DFT results

a-InGaZnO (In:Ga:Zn = 1:4:1), O atom (bonded to 3 Ga at 1.81 to 1.95 Å), melt-quench model no. 7, without defects
functional: LAK on r2SCAN geometries
remark: such values missed their lab check; a learned potential made the glass
quadrupole coupling C_Q of ¹⁷O: 5.68 MHz

amorphous Ga-Zn oxide (Ga:Zn = 5:1), O atom (bonded to 3 Ga; 2.52 Å from the defect) at interstitial H (charge -1; as a hydroxyl; nearest metals Zn at 2.3 Å, Ga at 2.3 Å, Ga at 2.4 Å, Ga at 2.7 Å and Ga at 3.0 Å)
functional: HSE06 on r2SCAN geometries
remark: such values missed their lab check; a learned potential made the glass; metals trap two of the electrons; includes a lasting rearrangement of the glass
quadrupole coupling C_Q of ¹⁷O: 5.78 MHz